[DFT (PBE)] Ti2AuCu(110) [P4mm], 6.8 Å slab: workfunction = 4.4 eV
[DFT (PBEsol)] ordered Hf0.5Zr0.5O2 [P21]: minimum interatomic distance = 2.034 angstrom
[DFT (PBEsol)] Sr2Ca2Al6O13 [Fmm2]: CBM effective mass = 0.45 m₀
[DFT (PBE)] schafarzikite-type ZnSb2O4, Al_Zn, site fraction 1/4: energy of substitution = -2.7 eV
[DFT (PBEsol)] CoSn2(101) [I4/mcm], 10.2 Å slab: average nearest-neighbor distance ⟨dNN⟩ = 2.600 angstrom, distance between the top and bottom atomic planes of the slab = 8.877 angstrom, minimum interatomic distance = 2.521 angstrom
[optB88-vdW] In2GaAs3 [I-4m2], (100) surface, 8.4 Å film: CBM depth below vacuum = 4.1 eV
[DFT (PBE)] α-quartz GeO2(0001) [P3221], 9.5 Å slab: IP = 8.3 eV
[PET-OMat-S+D3(BJ) (machine-learned potential)] MoSeTe [P3m1]: volume per atom = 22 Å³ per atom
[PET-MAD-S 1.6 (machine-learned potential)] ordered Al0.75Ga0.25P [P-43m]: bulk modulus K = 80 GPa
[DFT (r2SCAN)] Ni3In2Bi2 [C2/m], (001) surface, 15.4 Å film: mean density of states in a window of roughly ±0.2 eV centred on EF = 0.573 states/eV per atom
[optB88-vdW] WMoSe4 [Cm], sheet, 2 layers (remark: doubtful): IP = 5.3 eV
[DFT (PBEsol)] ordered Mg0.75Zn0.25Se [P-43m]: mean clamped-ion dielectric constant = 5.295, static refractive index n(0) averaged over directions = 2.301, ne − no = 0.000